DFT results

The tungsten–lanthanum complex (W_Hf–La_Hf) in monoclinic hafnium dioxide (space group P2_1/c, monoclinic) (charge -2, spin 3/2, about C1 symmetry, nucleus: O with 3 Hf at 2.03 to 2.13 Å, 2.86 Å from the atom with the most spin) was studied in r²SCAN on HSE06 geometries, where its C_Q(¹⁷O) equals 2.29 MHz and its net spin within the atom's Voronoi cell equals 0.039 electrons.
Within r²SCAN on HSE06 geometries, the zirconium–magnesium complex (Zr_Al–Mg_Al) in sapphire (aluminium oxide) (charge +1, spin 1/2, about C1 symmetry, nucleus: O with 3 Al at 1.86 to 1.95 Å and 1 Mg at 2.10 Å, 2.71 Å from the atom with the most spin) is found to have a C_Q(¹⁷O) of 2.82 MHz and a net spin within the atom's Voronoi cell of 0.027 electrons.
Within r²SCAN on HSE06 geometries, oxygen-site sulfur in baddeleyite (zirconium oxide) (charge +1, spin 1/2, on the O site with 3 Zr at a mean 2.09 Å, about C1 symmetry, nucleus: O with 3 Zr at 2.08 to 2.16 Å, 2.6 Å from the atom with the most spin) (remark: this charge is never the stable one) is found to have a C_Q(¹⁷O) of -1.14 MHz and a net spin within the atom's Voronoi cell of 0.029 electrons.